clean TiN (100) facet, reaction Ru(tmm)(CO)3 → Ru(tmm)(CO)2* + CO* (Ru(tmm)(CO)3 = tricarbonyl(trimethylenemethane)ruthenium) at a full inhibitor layer of 1,2-ethanedithiol (bound by ethanedithiol → C2H5S2* + ½ H2; 3.4 per nm²), less one molecule per cell,, 1.78 nm² slab cell, gas phase at 10 Pa / transition-state theory on optB88-vdW//r²SCAN+rVV10 (remark: not checked against measurements; from a constrained structure, not a true saddle; its electronic state is in doubt; the reference layer relaxed to a lower form; the top may be a constrained point on the way into the layer; with estimated vibrations) / log10 of the rate constant of the reaction from the adsorbed state in s⁻¹ (250 °C) 1.0
OH-terminated amorphous HfO2 (6.7 OH nm⁻²), (cyclopentadienyl)tris(dimethylamido)zirconium adsorbed on a full inhibitor layer of (dimethylamino)trimethylsilane (bound by SiMe3(NMe2) + H* → SiC3H9* + C2H7N; 2.5 per nm²), 1.19 nm² of surface per supercell / transition-state theory on optB88-vdW//r²SCAN+rVV10 (remark: not checked against measurements; one patch of a glass that a learned potential made; with estimated vibrations) / Arrhenius activation energy of molecular desorption (250 °C) 0.97 eV / log10 of the rate constant of molecular desorption in s⁻¹ (150 °C) 7.4 / log10 of the rate constant of molecular desorption in s⁻¹ (250 °C) 9.6 / log10 of the rate constant of molecular desorption in s⁻¹ (350 °C) 11.1
OH-terminated amorphous SiO2 (4.1 OH nm⁻²), reaction O-H* + Y(MeCp)3 → O-Y(MeCp)2* + MeCpH (Y(MeCp)3 = tris(methylcyclopentadienyl)yttrium) at a full inhibitor layer of (dimethylamino)trimethylsilane (bound by SiMe3(NMe2) + H* → SiC3H9* + C2H7N; 2.8 per nm²), 1.45 nm² slab cell, gas phase at 10 Pa / transition-state theory on r²SCAN+rVV10 (remark: not checked against measurements; a spectator ligand has slipped on or left its metal; one patch of a glass that a learned potential made; the slab has a lower form; with estimated vibrations) / Arrhenius activation energy of the reaction from the adsorbed state (250 °C) 3.11 eV / log10 of the prefactor of the reaction from the adsorbed state in s⁻¹ (250 °C) 11.6 / log10 of the rate constant of the reaction from the adsorbed state in s⁻¹ (250 °C) -18.4 / log10 of the reaction probability per collision (250 °C) -30.3
bare ruthenium(0001), bis(ethylcyclopentadienyl)ruthenium adsorbed on a full inhibitor layer of (3-aminopropyl)triethoxysilane (bound by APTES → SiC9H22NO3* + ½ H2; 1.3 per nm²), less one molecule per cell,, 1.57 nm² of surface per supercell / transition-state theory on r²SCAN+rVV10 (remark: not checked against measurements; with estimated vibrations) / Arrhenius activation energy of molecular desorption (250 °C) 2.08 eV / log10 of the prefactor of molecular desorption in s⁻¹ (250 °C) 18.5 / log10 of the rate constant of molecular desorption in s⁻¹ (150 °C) -6.3 / log10 of the rate constant of molecular desorption in s⁻¹ (250 °C) -1.5 / log10 of the rate constant of molecular desorption in s⁻¹ (350 °C) 1.7
bare Cu(111), reaction [C6H5O]* + HfCl4 → Cl* + [C6H5O]HfCl3 at a full inhibitor layer of phenol (bound by phenol → C6H5O* + ½ H2; 4.7 per nm²), less one molecule per cell,, 1.48 nm² cell, gas at 10 Pa / transition-state theory on optB88-vdW//r²SCAN+rVV10 (remark: not checked against measurements; no saddle was found; the products lie above the transition state; with estimated vibrations) / log10 of the net rate per site in s⁻¹, ignoring competing reactions (150 °C) 4.2 / log10 of the net rate per site in s⁻¹, ignoring competing reactions (250 °C) 4.1 / log10 of the net rate per site in s⁻¹, ignoring competing reactions (350 °C) 4.1
bare tungsten(110), (cyclopentadienyl)tris(dimethylamido)hafnium adsorbed on a full inhibitor layer of 1-octanethiol (bound by OctSH → C8H17S* + ½ H2; 6.1 per nm²), less one molecule per cell,, 1.48 nm² of surface per supercell / rev-vdW-DF2//r²SCAN+rVV10 (remark: not checked against measurements) / molecular adsorption energy (negative if bound) -0.54 eV
bare Mo(110), reaction [O]* + MoOF4 → F* + [O]MoOF3* at a full inhibitor layer of acetic acid (bound by AcOH → C2H3O* + O* + ½ H2; 3.9 per nm²), 1.54 nm² cell, gas at 10 Pa / transition-state theory on r²SCAN+rVV10 (remark: not checked against measurements; with estimated vibrations) / log10 of the forward rate per site in s⁻¹, ignoring the reverse reaction (400 °C) 4.2